Calculated properties

Formula & Symmetry & Case & Method & Remark & Formation energy [eV/atom] \\
\hline
monoclinic ordered PbS$_{0.625}$Se$_{0.375}$ & Cm & Cm order with 42% unlike pairs & DFT (r2SCAN) & - & -0.67 \\
In2AlGa3Se6 & P-1 & P-1 order with 40% unlike pairs & MACE-MPA-0 (machine-learned potential) & doubtful: it includes the strain energy of another functional's geometry & -0.54 \\
tetragonal MgAg$_2$ZrSe$_4$ & I$\bar{4}$ & - & r2SCAN+D3(BJ) & - & -0.89 \\
rhombohedral CoRhH$_6$ & R$\bar{3}$ & - & DFT (PBEsol) & - & 0.12 \\
LaYSc2O6 & P4/mmm & - & WC & doubtful: it includes the strain energy of another functional's geometry & -3.30 \\
PdCuGa2 & P4/mmm & - & hybrid DFT (HSE06) & - & -0.42 \\
orthorhombic Ga$_4$Al$_3$N$_3$As$_4$ & Imm2 & - & DFT (PBEsol) & - & -0.32 \\
trigonal WTi$_2$O$_6$ & P$\bar{3}$1m & - & DFT (PBEsol) & - & -2.69 \\
tetragonal CdZnPbSe$_4$ & I$\bar{4}$ & - & DFT (LDA) & doubtful: it includes the strain energy of another functional's geometry & -0.32 \\
rhombohedral Zr$_3$TaC$_2$N$_2$ & R$\bar{3}$m & - & PET-OMat-S (machine-learned potential) & - & -1.34 \\
tetragonal In$_3$B$_2$Sb$_5$ & I$\bar{4}$m2 & - & DFT (PBEsol) & - & 0.32 \\
orthorhombic SnGe$_{10}$C$_3$ & Imm2 & - & DFT (PBEsol) & - & 0.65 \\
Ru2CoPt4Ag & P4/mmm & - & PET-OMat-S (machine-learned potential) & - & 0.15 \\
Mo2Ag2CuAl3 & P4mm & - & DFT (LDA) & doubtful: it includes the strain energy of another functional's geometry & 0.10 \\
monoclinic Sn$_2$Se$_3$ (tin sesquiselenide) & C2/c & - & optB88-vdW & doubtful: it includes the strain energy of another functional's geometry & -0.30 \\
BeCu2GeS4 & I-4 & - & MS2 & doubtful: it includes the strain energy of another functional's geometry & -0.53 \\
MgZnSn2P4O16 & C2/m & - & hybrid DFT (HSE06) & doubtful: it includes the strain energy of another functional's geometry & -2.24 \\
Ca6STeSe4 & C2/m & - & PET-MAD-S 1.6 (machine-learned potential) & - & -2.27 \\
rhombohedral SrPdBr$_6$ & R$\bar{3}$ & - & DFT (PBEsol) & - & -1.04 \\
trigonal ZrMoSi$_2$C$_4$ & P3m1 & P3m1 order with 30% unlike pairs & r2SCAN+D3(BJ)-ATM & - & 0.06 \\
PbZrN2 & R-3m & - & DFT (PBEsol) & - & -0.69 \\
Cd5Hg3S8 & P3m1 & P3m1 order with 12% unlike pairs & BEEF-vdW & - & -0.45 \\
tetragonal Hf$_8$Si & I4/mmm & - & DFT (PBEsol) & - & -0.13 \\
rhombohedral ordered ScGa$_{0.5}$Al$_{1.5}$ & R$\bar{3}$m & - & r2SCAN+SOC & - & -0.57 \\